2H-tungsten telluride, two-dimensional crystal, 1-layer by DFT (LDA) => CBM depth below vacuum 3.72 eV
CdZn3S4, film, in (11-20) orientation,, ~8 Å thick, indexed on the ordered crystal's axes, outermost S replaced by O by DFT-PBE => CBM depth below vacuum 4.02 eV
hafnium zirconate in I-4m2, no. 119, (100) face, t_film = 8.0 Å by DFT-PBE => CBM depth below vacuum 2.88 eV
InGaAlP3 in Imm2, no. 44, (010) face, t_film = 4.0 Å by DFT-r2SCAN => CBM depth below vacuum 3.68 eV
Cd4HgS5 in R3m, no. 160, (11-20) face, t_film = 4.2 Å by DFT-PBE => CBM depth below vacuum 4.03 eV
AlBP2, two-dimensional crystal by DFT-PBEsol => CBM depth below vacuum 3.68 eV
In4AlAs2Sb3 in R3m, no. 160, (11-20) face, t_film = 4.5 Å by DFT-PBEsol => CBM depth below vacuum 3.80 eV
CdI2-type hafnium disulphide, two-dimensional crystal, N = 4 layers by PBE+D3(BJ) => CBM depth below vacuum 5.24 eV
ilmenite-type magnesium metastannate in R-3, no. 148, (0001) face, t_film = 4.8 Å by BLYP+D3(BJ) => CBM depth below vacuum 2.25 eV
tetradymite-type Bi2Se2Te, two-dimensional crystal, 1-layer by RPBE+D3 => CBM depth below vacuum 4.71 eV
NbRuSb half-Heusler, (110) face, t_film = 8.7 Å by revPBE => CBM depth below vacuum 3.75 eV
anti-CdCl2-type cesium monoxide, (11-20) face, t_film = 4.1 Å by DFT-r2SCAN => CBM depth below vacuum 0.90 eV; vs expt.: Cs2O (R-3m): electron affinity 0.6 eV (n-type)